[r2SCAN+rVV10] P4/nmm ZrSiSe(001)/Fddd RuAl2(101) (remark: this method failed a lab check: work of separation): work of separation = 1.04 J m⁻²